PBE0-D3(BJ)/SMD//B3LYP-D4 with no outer waters predicts that the aqueous conversion of [CeF2(OH)(H2O)2] (distorted trigonal bipyramidal, doublet) to [CeF2(OH)(H2O)3] (octahedral, doublet) (balanced with H2O(l)) (remark: not checked against measurements) has a standard Gibbs free energy change at 25 °C of 7.9 kJ/mol.
ωB97M-V/SMD//B3LYP-D4 with no outer waters gives the aqueous conversion of [MoO2(C4H4O6)(OH)(H2O)]⁻ (distorted octahedral, singlet, ligand bound by 1 alcohol O and 1 carboxyl O, protonated at alcohol O and carboxyl O) to [MoO2(C4H4O6)(OH)]⁻ (octahedral, singlet, ligand bound by 1 alcohol O and 2 carboxyl O, protonated at alcohol O and carboxyl O) (balanced by liquid water; ligand, in any protonation state: L-tartrate) (remark: not checked against measurements) a standard Gibbs free energy change at 25 °C of -3.5 kJ/mol.
ωB97M-V/SMD//B3LYP-D4 with no outer waters predicts that the aqueous conversion of [Cu(C3H4N2)(H2O)4]²⁺ (square pyramidal, doublet, ligand bound by 1 ring N, protonated at ring N) to [Cu(C3H4N2)(H2O)5]²⁺ (octahedral, doublet, ligand bound by 1 ring N, protonated at ring N) (balanced by liquid water; ligand, in any protonation state: imidazole) (remark: not checked against measurements) has a standard Gibbs free energy change at 25 °C of -1.1 kJ/mol.
ωB97M-V/SMD//B3LYP-D4 with no outer waters gives the aqueous conversion of [In(C3H6NO2)(H2O)4]²⁺ (octahedral, singlet, ligand bound by 1 amine N and 1 carboxyl O) to [In(C3H7NO2)(OH)(H2O)4]²⁺ (octahedral, singlet, ligand bound by 1 carboxyl O, protonated at amine N) (balanced by liquid water; ligand, in any protonation state: L-alaninate) (remark: not checked against measurements) a standard Gibbs free energy change at 25 °C of 4.9 kJ/mol.
LC-ωPBE-D3(BJ)/SMD//B3LYP-D4 with no outer waters gives the aqueous conversion of [Co(O2)(H2O)5]⁺ (octahedral, quintet, ligand bound by 1 O) to [Co(O2)(H2O)4]⁺ (octahedral, quintet, ligand bound by 2 O) (balanced by liquid water; ligand, in any protonation state: peroxide) (remark: not checked against measurements; a ligand is largely a radical, so the oxidation state is only formal) a standard Gibbs free energy change at 25 °C of 1.5 kJ/mol.
PBE0-D3(BJ)/SMD//B3LYP-D4 with no outer waters predicts that the aqueous conversion of [Ce(C2HO4)(H2O)7]²⁺ (capped square antiprismatic, doublet, ligand bound by 2 carboxyl O, protonated at carboxyl O) to [Ce(C2HO4)(H2O)6]²⁺ (dodecahedral, doublet, ligand bound by 2 carboxyl O, protonated at carboxyl O) (balanced by liquid water; ligand, in any protonation state: oxalate) (remark: not checked against measurements) has a standard Gibbs free energy change at 25 °C of -10.5 kJ/mol.
PBE0-D3(BJ)/SMD//B3LYP-D4 with no outer waters predicts that the aqueous conversion of [PbCl(OH)(H2O)2] (seesaw, singlet) to [PbCl(OH)(H2O)] (trigonal pyramidal, singlet) (balanced with H2O(l)) (remark: not checked against measurements) has a standard Gibbs free energy change at 25 °C of -7.7 kJ/mol.
ωB97M-V/SMD//B3LYP-D4 with 12 explicit outer waters and a learned potential's vibrations gives the aqueous conversion of [Zr(O2)(OH)2(H2O)2] (trigonal prismatic, singlet, ligand bound by 2 O) to [Zr(HO2)(OH)3(H2O)2] (octahedral, singlet, ligand bound by 1 O, protonated at O) (balanced by liquid water; ligand, in any protonation state: peroxide) (remark: not checked against measurements; unsure by about 10 kJ/mol) a standard Gibbs free energy change at 25 °C of 1.0 kJ/mol.